First-principles data

According to r²SCAN+U+rVV10, rubidium cadmium vanadium chloride (RbCdVCl₆) (C2) has a me* along a of 7.3 mₑ.

At the r2SCAN meta-GGA level, CaHfSi₂O₇ (C2) shows an electron m* at 16° relative to the a axis of 0.60 mₑ, an effective electron mass in the b direction of 0.74 mₑ and an electron mass 16° off the ab-plane normal of 0.78 mₑ.

According to r²SCAN+rVV10, C₂₀H₃₂CdN₄O₆S₂ (P1̄) has a me* (2° from [001]) of 6.9 mₑ.

According to r²SCAN+U, chromium titanium oxide (Cr₇TiO₁₂) (P1) has a me* (7° from [11̄1̄]) of 2.3 mₑ, a me* (14° from [11̄1]) of 2.6 mₑ and a me* (9° from [110]) of 9.6 mₑ.

At the r2SCAN meta-GGA level, NaCuUSe3 (Cmcm) shows an electron effective mass along the c axis of 1.2 mₑ, a me* along a of 4.3 mₑ and an effective electron mass in the b direction of 16 mₑ.

At the r2SCAN meta-GGA level, Ca2Al2SiO7 (P-421m) shows an in-plane electron effective mass m*ab of 0.46 mₑ and an electron effective mass along the c axis of 0.52 mₑ.

According to r²SCAN+rVV10, C₂₄H₂₄I₂S₂Si₂ (P1̄) has a me* at 7° from the (100) plane normal of 2.7 mₑ and a conduction-band effective mass at 2° to the b direction of 9.7 mₑ.

At the r²SCAN+U level, MnSc2CrO6 (P21/c) shows a me* along a of 1.9 mₑ, an effective electron mass in the b direction of 3.7 mₑ and an out-of-plane (⊥ ab) electron effective mass m* of 45 mₑ.

At the r2SCAN meta-GGA level, barium palladium tungsten oxide (BaPdWO₆) (P312) shows an in-plane electron effective mass m*ab of 2.1 mₑ and an electron effective mass along the c axis of 28 mₑ.

At the r2SCAN meta-GGA level, rubidium hydroxide (P2₁/m) shows a me* (11° from [001]) of 0.43 mₑ, an effective electron mass in the b direction of 0.45 mₑ and a me* at 11° from the (100) plane normal of 0.47 mₑ.

At the r²SCAN+rVV10 level, K₂CuBr₂Cl₂ (Fmmm) shows an effective electron mass in the b direction of 1.5 mₑ and an electron effective mass along the c axis of 5.5 mₑ.

At the r2SCAN meta-GGA level, wurtz-stannite Cu₂MgSiS₄ shows a me* along a of 0.26 mₑ, an electron effective mass along the c axis of 0.29 mₑ and an effective electron mass in the b direction of 0.36 mₑ.

At the r2SCAN meta-GGA level, HfAs₈O₁₈ (C2/c) shows an effective electron mass in the b direction of 0.88 mₑ, an electron effective mass along the c axis of 2.7 mₑ and a conduction-band effective mass along the bc-plane normal of 48 mₑ.

At the r²SCAN+rVV10 level, thallium gold iodide (TlAuI₆) (P1̄) shows a me* (20° from [11̄1]) of 0.27 mₑ, a me* (4° from [101̄]) of 0.53 mₑ and a me* (30° from [111]) of 3.7 mₑ.

According to r²SCAN+rVV10, C₁₃H₁₄Cl₂N₂Pb (P2₁/m) has an effective electron mass in the b direction of 1.4 mₑ, an electron mass 13° off the ab-plane normal of 2.8 mₑ and an electron m* at 13° relative to the a axis of 3.0 mₑ.

According to r²SCAN+rVV10, NaLiOsBr6 (P-31c) has an in-plane electron effective mass m*ab of 12 mₑ and an electron effective mass along the c axis of 5.7 mₑ.

At the r²SCAN+rVV10 level, NaHAt (P1̄) shows an electron mass 16° off the ab-plane normal of 0.40 mₑ, an electron m* at 9° relative to the a axis of 0.59 mₑ and an effective mass of electrons (20° from the normal to the a–c plane) of 0.81 mₑ.

At the r2SCAN meta-GGA level, RuTa₂(P₂O₇)₃ (P2₁/c) shows an effective electron mass in the b direction of 2.6 mₑ, a me* at 18° from the (100) plane normal of 6.6 mₑ and a me* (18° from [001]) of 8.4 mₑ.

According to r2SCAN meta-GGA, CsGaH4 (Pnma) has an electron effective mass along the c axis of 0.76 mₑ, an effective electron mass in the b direction of 0.89 mₑ and a me* along a of 0.97 mₑ.

At the r2SCAN meta-GGA level, AmOS (Cmce) shows an effective electron mass in the b direction of 11 mₑ and an electron effective mass along the c axis of 18 mₑ.

At the r2SCAN meta-GGA level, strontium palladium sulfide (SrPdS₂) (Cmcm) shows an electron effective mass along the c axis of 0.50 mₑ, a me* along a of 0.89 mₑ and an effective electron mass in the b direction of 1.5 mₑ.

At the r2SCAN meta-GGA level, NbSb3O8 (Pc) shows a me* along a of 0.48 mₑ, an effective electron mass in the b direction of 0.62 mₑ and an out-of-plane (⊥ ab) electron effective mass m* of 1.4 mₑ.

At the r²SCAN+U level, lithium molybdenum bromide (Li₅MoBr₈) (Cmmm) shows an electron effective mass along the c axis of 19 mₑ and a me* along a of 19 mₑ.

According to r²SCAN+rVV10, LiCrP₂S₇ (C2) has an effective electron mass in the b direction of 1.9 mₑ and a me* along a of 41 mₑ.

According to r²SCAN+rVV10, FrNaAg₂Po₂ (P3̄m1) has an in-plane electron effective mass m*ab of 0.033 mₑ and an electron effective mass along the c axis of 0.098 mₑ.

At the r2SCAN meta-GGA level, BiScO3 (R3m) shows an in-plane electron effective mass m*ab of 0.49 mₑ and an electron effective mass along the c axis of 0.59 mₑ.

According to r²SCAN+rVV10, Cs₆Ag₂Br₃Cl (C2/m) has an effective electron mass in the b direction of 0.55 mₑ, an electron mass 10° off the ab-plane normal of 0.60 mₑ and an electron m* at 10° relative to the a axis of 0.91 mₑ.

According to r2SCAN meta-GGA, potassium scandium oxide (KScO₂) (R3̄m) has an in-plane electron effective mass m*ab of 0.81 mₑ and an electron effective mass along the c axis of 0.89 mₑ.

According to r²SCAN+rVV10, calcium tin sulfide (CaSn₂S₅) (Pmmn) has a me* along a of 0.23 mₑ, an electron effective mass along the c axis of 0.40 mₑ and an effective electron mass in the b direction of 0.67 mₑ.

At the r²SCAN+rVV10 level, C10H12N4O5S2Zn (C2/c) shows a me* (6° from [001]) of 1.7 mₑ, a me* at 6° from the (100) plane normal of 4.3 mₑ and an effective electron mass in the b direction of 7.2 mₑ.

According to r²SCAN+U, cesium nickel scandium fluoride (CsNiScF₆) (Imma) has an effective electron mass in the b direction of 15 mₑ and an electron effective mass along the c axis of 26 mₑ.

According to r2SCAN meta-GGA, Ge₃SiO₈ (P3₂21) has an in-plane electron effective mass m*ab of 0.49 mₑ and an electron effective mass along the c axis of 0.44 mₑ.